Simulation summary

[r2SCAN+rVV10] perovskite-structured SrTiO3, (001) film at +3% biaxial strain, space group Ima2 (remark: not checked against measurements): mean bond length of Sr = 2.752 Å, shortest bond of Sr = 2.634 Å, effective coordination number of Sr = 11.0, largest displacement of Sr from its ideal site = 0.17 Å, mean bond length of Ti = 1.932 Å, shortest bond of Ti = 1.861 Å
[r2SCAN+rVV10] perovskite SrTiO3 with 1 In and 1 Ta both substituting for Ti per 4 formula units, lowest arrangement found, stress-free, space group P1 (remark: not checked against measurements): mean bond length of Sr = 2.722 Å, shortest bond of Sr = 2.509 Å, effective coordination number of Sr = 10.0, largest displacement of Sr from its ideal site = 0.13 Å, mean bond length of Ti = 1.950 Å, shortest bond of Ti = 1.878 Å
[r2SCAN+rVV10] a (110) superlattice of perovskite SrTiO3 and BaZrO3, 2 and 2 cation planes in turn, stress-free, space group P2 (remark: not checked against measurements; its symmetry isn't settled): mean bond length of Sr = 2.790 Å, shortest bond of Sr = 2.583 Å, effective coordination number of Sr = 10.8, largest displacement of Sr from its ideal site = 0.21 Å, mean bond length of Ba = 2.893 Å, shortest bond of Ba = 2.759 Å
[r2SCAN+rVV10] Ruddlesden-Popper phase Sr4Ti3O10, (001) film at -1% biaxial strain, space group Cmce (remark: not checked against measurements): mean bond length of Sr = 2.691 Å, shortest bond of Sr = 2.482 Å, effective coordination number of Sr = 10.2, largest displacement of Sr from its ideal site = 0.03 Å, mean bond length of Ti = 1.943 Å, shortest bond of Ti = 1.928 Å
[r2SCAN+rVV10] perovskite-structured SrZrO3, (001) film at +1% biaxial strain, space group Pnma (remark: not checked against measurements): mean bond length of Sr = 2.689 Å, shortest bond of Sr = 2.524 Å, effective coordination number of Sr = 7.9, largest displacement of Sr from its ideal site = 0.17 Å, mean bond length of Zr = 2.104 Å, shortest bond of Zr = 2.088 Å
[r2SCAN+rVV10] perovskite SrTiO3 with 1 Mg and 1 W both substituting for Ti per 4 formula units, lowest arrangement found, stress-free, space group P-1 (remark: not checked against measurements; its symmetry isn't settled): mean bond length of Sr = 2.737 Å, shortest bond of Sr = 2.608 Å, effective coordination number of Sr = 11.1, largest displacement of Sr from its ideal site = 0.05 Å, mean bond length of Ti = 1.951 Å, shortest bond of Ti = 1.899 Å
[r2SCAN+rVV10] 4-formula-unit SrTiO3 perovskite supercell with 1 Hf substituted for Ti, (001) film at -3% biaxial strain, space group P4 (remark: not checked against measurements; for one orientation of the dopants): mean bond length of Sr = 2.686 Å, shortest bond of Sr = 2.525 Å, effective coordination number of Sr = 10.2, largest displacement of Sr from its ideal site = 0.12 Å, mean bond length of Hf = 2.044 Å, shortest bond of Hf = 2.026 Å